Computed values

HSE06 gives the Fe-In pair (Fe_{i}–In_{Si}) in Si (remark: shallow levels aren't counted) a highest charge state in which the defect is stable of 1 e and a lowest stable charge state of 0 e.
HSE06 gives the Mg-Ca pair (MgHf–CaHf) in monoclinic HfO2 in No. 14 (remark: the host may rearrange around Ca_Hf–Mg_Hf(0); shallow levels aren't counted) a highest charge state in which the defect is stable of 0 e.
HSE06 predicts that the N-Sc pair (N_{i}–Sc_{Ga}) in gallium nitride (GaN) (remark: shallow levels aren't counted) has a highest charge state in which the defect is stable of 2 e and a lowest stable charge state of -1 e.
HSE06 gives the vacancy-Y pair (VLa–YLa) in A-La2O3 (remark: the host may rearrange around Y_La–v_La(0); shallow levels aren't counted) a highest charge state in which the defect is stable of 0 e.